Simulation summary

formula & method & remark & activation barrier from the adsorbed reactant [eV] \\
\hline
the reaction SiF(CH3)2* → Si(CH3)2* + F* on Mo(110) & RPBE//rev-vdW-DF2 & - & 0.59 \\
elementary step CHCHC* + * → CHC* + CH* on Ru(10-15) & r2SCAN+rVV10//rev-vdW-DF2 & the same calculation in rev-vdW-DF2 missed its lab check & 1.35 \\